When a (2 0 1̄) slab of Bi₂O₂(SO₄) (C2/c, no. 15) (terminated by O over 2 O) is calculated with r²SCAN, the γ_surf is 0.5 J/m2.

When yttrium-site tantalum in YAG (yttrium aluminum garnet) is calculated with DD-RSH-CAM, the ZPL energy for hole capture by the +1 charge state is 4.41 eV, the Franck–Condon shift for hole capture at charge +1 is 1.07 eV, the avg. phonon energy (h⁺ capture at q = +1) is 80 meV, the lower-bound Huang-Rhys factor for capture of a hole by the defect with charge +1 is 13.3, the ΔEb (classical, nonradiative hole capture, q = +1) is 2.63 eV and the peak emission energy Eem for hole capture at charge +1 (if radiative) is 3.34 eV.

When a (1 1 0) slab of ordered Mg₀.₅Zn₀.₅S (Pmc2₁, no. 26) (terminated by MgZnS₂ over MgZnS₂, from the bulk band edges) is calculated with HSE06, the ionisation energy is 7.0 eV.

We ran r²SCAN+U on a (101̄0) slab of Ba₃Cr₂MoO₉ (P6₃/mmc, no. 194) (terminated by 2 O over Ba₂Cr₂O₂) and found that its offset of occupied surface levels above the VB edge is 0.42 eV and its directionally averaged tensile surface stress is 0.0 N/m.

We ran r²SCAN with HSE06 band edges on oxygen-site fluorine in barium calcium tungsten oxide (I4/m, no. 87) (site multiplicity 8, Wyckoff letter h, frac. coords 0.24 0.3 0) (remark: further charges may be stable) and found that its (+/0) defect level above the top of the valence band is 3.79 eV and its donor ionization energy (+/0) is 0.54 eV.

When C on O's site in Pb2B2O5 (P1) (site 1a at 0.9 0.43 0.41) is calculated with HSE06 (remark: further charges may be stable), the (4+/3+) defect level above the top of the valence band is 1.68 eV, the (4+/3+) defect level below the bottom of the conduction band is 2.09 eV, the (3+/+) defect level above the top of the valence band is 2.12 eV, the (3+/+) defect level below the bottom of the conduction band is 1.64 eV, the (+/0) defect level above the top of the valence band is 2.21 eV and the donor ionization energy (+/0) is 1.56 eV.

When a neutral boron vacancy in CrB-type nickel monoboride (B-rich conditions) is calculated with r²SCAN, the unrelaxed formation energy E_f is 0.28 eV and the change in total magnetic moment is 0.0 μB.

We ran HSE06 on a (1 0 0) slab of LaCrS₃ (Pnma, no. 62) (terminated by S over La, from the bulk band edges) and found that its ionisation energy is 5.7 eV.